Computed values

When wurtzite-stannite Cu2ZnGeS4 (Pmn21, orthorhombic) is calculated with r²SCAN's bands fitted to HSE06's (with spin-orbit coupling), the input bandgap (HSE06+SOC) is 1.77 eV.
When SiAsS (P-1, triclinic) is calculated with r²SCAN's bands fitted to HSE06's (with spin-orbit coupling), the input bandgap (HSE06+SOC) is 1.93 eV.